## Ge_Al, Ge_Ga or Ge_In at the In0.5Al0.5P/In0.5Ga0.5P(001) interface, 2D concentration of 1.55×10¹⁴ atoms per cm²
DFT (r2SCAN) results
energy relative to the main interface site (in place of Ga, in the interior of In0.5Ga0.5P): 0.03 eV
energy relative to the main interface site (in place of In, in the interior of In0.5Ga0.5P): -0.01 eV
energy relative to the main interface site (in place of In, in the eighth atomic layer of In0.5Ga0.5P): -0.01 eV
energy relative to the main interface site (in place of Ga, in the fourth atomic layer of In0.5Ga0.5P): 0.05 eV
energy relative to the main interface site (in place of Ga, in the second atomic layer of In0.5Ga0.5P): 0.05 eV
energy relative to the main interface site (in place of In, in the second atomic layer of In0.5Ga0.5P): 0.00 eV

## Cl as an interstitial at the interface of TiN(111) on 4H-SiC(0001), 3.05×10¹⁴ per cm²
DFT (r2SCAN) results
remark: the contact is strongly strained; a lone dopant may differ; an idealized interface; this method failed its lab check on Si and Ge
energy relative to the main interface site (as an interstitial, in the interior of 4H-SiC): 1.81 eV
energy relative to the main interface site (as an interstitial, in the interface): 0.00 eV
energy relative to the main interface site (as an interstitial, in the interior of TiN): 0.79 eV

## In_Si substitutional impurity at the ZrSi2(010)∥Si(001) interface, 2D concentration of 1.69×10¹⁴ atoms per cm²
DFT (r2SCAN) results
remark: the contact is strongly strained; an idealized interface; this method failed its lab check
energy relative to the main interface site (in place of Si, in the third atomic layer of ZrSi2): 0.16 eV
energy relative to the main interface site (in place of Si, in the interior of ZrSi2): -0.42 eV

## ZrB2(0001) film on GaN(0001) substrate, Zn on the Ga site at the interface, 2D concentration of 2.85×10¹⁴ atoms per cm²
hybrid DFT (HSE06) results
remark: a lone dopant may differ; an idealized interface; the same calculation in r2SCAN failed its lab check on Si and Ge
energy relative to the main interface site (in place of Ga, in the interior of GaN): 1.29 eV
energy relative to the main interface site (in place of Ga, in the third atomic layer of GaN): 0.22 eV
energy relative to the main interface site (in place of Ga, in the first atomic layer of GaN): 0.00 eV

## La in place of Ti at the interface of TiSi(111) on Si(001), 1.12×10¹⁴ per cm²
DFT (r2SCAN) results
remark: an idealized interface; this method failed its lab check
energy relative to the main interface site (in place of Ti, in the second atomic layer of TiSi): 0.00 eV
energy relative to the main interface site (in place of Ti, in the interior of TiSi): 3.00 eV

## Al in place of Si at the interface of C49-TiSi2(010) on Si(001), 1.69×10¹⁴ per cm²
DFT (r2SCAN) results
remark: a nearly equal site gives another shift; the contact is strongly strained; an idealized interface; this method failed its lab check
energy relative to the main interface site (in place of Si, in the interior of C49-TiSi2): 0.27 eV

## N in place of Si at the interface of C54-TiSi2(311) on Si(111), 1.3×10¹⁴ per cm²
DFT (r2SCAN) results
remark: another sort of site lies lower; the contact is strongly strained; an idealized interface; this method failed its lab check
energy relative to the main interface site (in place of Si, in the interior of Si): 2.16 eV
energy relative to the main interface site (as an interstitial, in the interior of Si): 1.97 eV
energy relative to the main interface site (in place of Si, in the sixth atomic layer of Si): 2.09 eV
energy relative to the main interface site (in place of Si, in the third atomic layer of Si): 1.57 eV
energy relative to the main interface site (in place of Si, in the second atomic layer of Si): 0.19 eV
energy relative to the main interface site (in place of Si, in the first atomic layer of Si): 0.80 eV

## H as an interstitial at the interface of ScSi(010) on Si(001), 1.69×10¹⁴ per cm²
hybrid DFT (HSE06) results
remark: an idealized interface; the same calculation in r2SCAN failed its lab check
energy relative to the main interface site (as an interstitial, in the interior of Si): 2.04 eV
energy relative to the main interface site (as an interstitial, in the interface): 0.00 eV
energy relative to the main interface site (as an interstitial, in the interior of ScSi): -0.06 eV

## B_Si substitutional impurity at the ZrSi2(010)∥Si(001) interface, 2D concentration of 1.69×10¹⁴ atoms per cm²
hybrid DFT (HSE06) results
remark: the contact is strongly strained; a lone dopant may differ; an idealized interface; the same calculation in r2SCAN failed its lab check
energy relative to the main interface site (in place of Si, in the interior of Si): 0.86 eV
energy relative to the main interface site (in place of Si, in the third atomic layer of Si): 0.24 eV
energy relative to the main interface site (in place of Si, in the second atomic layer of Si): 0.00 eV
energy relative to the main interface site (in place of Si, in the first atomic layer of Si): 0.11 eV
energy relative to the main interface site (in place of Si, in the interior of ZrSi2): 0.79 eV

## Al incorporated on Ge or Si sites at the boundary between the Ge layer and the underlying Si(111), 2D concentration of 1.95×10¹⁴ atoms per cm²
hybrid DFT (HSE06) results
energy relative to the main interface site (in place of Si, in the interior of Si): 0.60 eV
energy relative to the main interface site (in place of Ge, in the first atomic layer of Ge): 0.09 eV
energy relative to the main interface site (in place of Ge, in the second atomic layer of Ge): 0.00 eV
energy relative to the main interface site (in place of Ge, in the interior of Ge): -0.08 eV

## P substituting for Si at the Pt2Si(001)/Si(001) interface, 2D concentration of 1.69×10¹⁴ atoms per cm²
hybrid DFT (HSE06) results
remark: the contact is strongly strained; an idealized interface; the same calculation in r2SCAN failed its lab check
energy relative to the main interface site (in place of Si, in the interior of Si): 0.28 eV
energy relative to the main interface site (in place of Si, in the third atomic layer of Si): 0.00 eV
energy relative to the main interface site (in place of Si, in the first atomic layer of Si): 0.03 eV
energy relative to the main interface site (in place of Si, in the interior of Pt2Si): 0.97 eV

## P_Si substitutional impurity at the TiSi(111)∥Si(001) interface, 2D concentration of 1.12×10¹⁴ atoms per cm²
hybrid DFT (HSE06) results
remark: an idealized interface; the same calculation in r2SCAN failed its lab check
energy relative to the main interface site (in place of Si, in the interior of Si): 1.27 eV
energy relative to the main interface site (in place of Si, in the third atomic layer of Si): 0.49 eV
energy relative to the main interface site (in place of Si, in the second atomic layer of TiSi): 0.00 eV
energy relative to the main interface site (in place of Si, in the interior of TiSi): 0.36 eV

## N in place of Si at the interface of TiSi(111) on Si(001), 1.12×10¹⁴ per cm²
hybrid DFT (HSE06) results
remark: another sort of site lies lower; an idealized interface; the same calculation in r2SCAN failed its lab check
energy relative to the main interface site (in place of Si, in the third atomic layer of Si): 1.41 eV
energy relative to the main interface site (in place of Si, in the first atomic layer of Si): 0.00 eV
energy relative to the main interface site (as an interstitial, in the interface): 0.00 eV
energy relative to the main interface site (in place of Si, in the first atomic layer of TiSi): 0.18 eV
energy relative to the main interface site (in place of Si, in the interior of TiSi): 1.61 eV

## Ge in place of Si at the interface of NiSi2(111) on Si(111), type B, 1.95×10¹⁴ per cm²
DFT (r2SCAN) results
remark: an idealized interface; this method failed its lab check
energy relative to the main interface site (in place of Si, in the interior of Si): 0.01 eV
energy relative to the main interface site (in place of Si, in the sixth atomic layer of Si): 0.01 eV
energy relative to the main interface site (in place of Si, in the third atomic layer of Si): 0.01 eV
energy relative to the main interface site (in place of Si, in the second atomic layer of Si): 0.01 eV
energy relative to the main interface site (in place of Si, in the first atomic layer of Si): 0.00 eV
energy relative to the main interface site (in place of Si, in the first atomic layer of NiSi2): 0.19 eV

## P in place of Si at the interface of CaF2 on Si(111), 1.95×10¹⁴ per cm²
hybrid DFT (HSE06) results
remark: an idealized interface; this method failed its lab check
energy relative to the main interface site (in place of Si, in the interior of Si): 0.31 eV
energy relative to the main interface site (in place of Si, in the first atomic layer of Si): 0.00 eV

## Si0.5Ge0.5/Ge(001) heterojunction with an interfacial Ge or Si atom replaced by Pb, 2D concentration of 1.55×10¹⁴ atoms per cm²
hybrid DFT (HSE06) results
remark: the alloy is an ordered stand-in
energy relative to the main interface site (in place of Ge, in the interior of Ge): 0.02 eV
energy relative to the main interface site (in place of Ge, in the third atomic layer of Ge): 0.01 eV
energy relative to the main interface site (in place of Ge, in the second atomic layer of Ge): 0.00 eV
energy relative to the main interface site (in place of Si, in the interior of Si0.5Ge0.5): 0.04 eV

## boron impurity on the Si site at the C49 TiSi2(010)/Si(001) interface, 2D concentration of 1.69×10¹⁴ atoms per cm²
DFT (r2SCAN) results
remark: another sort of site lies lower; the contact is strongly strained; an idealized interface; this method failed its lab check
energy relative to the main interface site (in place of Si, in the interior of C49-TiSi2): -0.46 eV

## Mg-on-Al or Mg-on-Ga substitutional defect at the interface of AlN on (0001) GaN, 2D concentration of 2.85×10¹⁴ atoms per cm²
DFT (r2SCAN) results
energy relative to the main interface site (in place of Ga, in the interior of GaN): 0.07 eV
energy relative to the main interface site (in place of Ga, in the fifth atomic layer of GaN): 0.04 eV
energy relative to the main interface site (in place of Ga, in the third atomic layer of GaN): 0.01 eV
energy relative to the main interface site (in place of Ga, in the first atomic layer of GaN): 0.00 eV
energy relative to the main interface site (in place of Al, in the second atomic layer of AlN): 0.03 eV
energy relative to the main interface site (in place of Al, in the interior of AlN): 0.24 eV

## interstitial Cu atom at the Si0.5Ge0.5-on-Si(001) interface, 2D concentration of 1.69×10¹⁴ atoms per cm²
DFT (r2SCAN) results
remark: another sort of site lies lower; the alloy is an ordered stand-in
energy relative to the main interface site (as an interstitial, in the interior of Si): 0.01 eV
energy relative to the main interface site (as an interstitial, in the interface): 0.00 eV
energy relative to the main interface site (in place of Si, in the second atomic layer of Si0.5Ge0.5): 0.07 eV
energy relative to the main interface site (as an interstitial, in the interior of Si0.5Ge0.5): 0.28 eV
energy relative to the main interface site (in place of Si, in the interior of Si0.5Ge0.5): -0.01 eV

## interstitial F atom at the GaP-on-Si(001) interface, 2D concentration of 1.69×10¹⁴ atoms per cm²
DFT (r2SCAN) results
energy relative to the main interface site (as an interstitial, in the interior of Si): 0.46 eV
energy relative to the main interface site (as an interstitial, in the interface): 0.00 eV
energy relative to the main interface site (as an interstitial, in the interior of GaP): 0.53 eV

## SiO2/Si(001) abrupt interface with As substituted for Si, 2D concentration of 1.69×10¹⁴ atoms per cm²
DFT (r2SCAN) results
remark: energies inside the oxide are probably several eV too high; an idealized interface; this method failed its lab check
energy relative to the main interface site (in place of O, in the interior of SiO2): 1.33 eV

## Si/Si0.75Ge0.25(001) heterostructure with Sb replacing an interfacial Ge or Si atom, 2D concentration of 1.66×10¹⁴ atoms per cm²
hybrid DFT (HSE06) results
remark: the alloy is an ordered stand-in
energy relative to the main interface site (in place of Ge, in the interior of Si0.75Ge0.25): 0.00 eV
energy relative to the main interface site (in place of Ge, in the third atomic layer of Si0.75Ge0.25): 0.00 eV
energy relative to the main interface site (in place of Ge, in the second atomic layer of Si0.75Ge0.25): 0.00 eV
energy relative to the main interface site (in place of Si, in the interior of Si): 0.01 eV

## Br_i at the Ge/Si(001) heterointerface, 2D concentration of 1.69×10¹⁴ atoms per cm²
hybrid DFT (HSE06) results
energy relative to the main interface site (as an interstitial, in the interior of Si): 0.19 eV
energy relative to the main interface site (as an interstitial, in the interface): 0.00 eV
energy relative to the main interface site (as an interstitial, in the interior of Ge): 1.46 eV

## Mo substituting for Ti at the TiSi(010)/Si(110) interface, 2D concentration of 1.59×10¹⁴ atoms per cm²
hybrid DFT (HSE06) results
remark: the contact is strongly strained; an idealized interface; the same calculation in r2SCAN failed its lab check
energy relative to the main interface site (in place of Ti, in the second atomic layer of TiSi): 0.00 eV
energy relative to the main interface site (in place of Ti, in the third atomic layer of TiSi): 0.17 eV
energy relative to the main interface site (in place of Ti, in the interior of TiSi): 0.38 eV